Simulation summary

When an O atom (bonded to 1 In and 2 Ga; 2.99 Å from the defect) at interstitial H (charge -1; as H on metal; nearest metals In at 1.9 Å, In at 1.9 Å, Ga at 3.2 Å, Ga at 3.2 Å and Zn at 3.3 Å) in reduced-density amorphous InGaZnO₄ (ρ = 4.75 g cm⁻³) is calculated with LAK on r²SCAN geometries (remark: such values missed their lab check; a learned potential made the glass; usually not the lowest form at this charge; includes a lasting rearrangement of the glass), the quadrupole coupling C_Q of ¹⁷O is 4.82 MHz.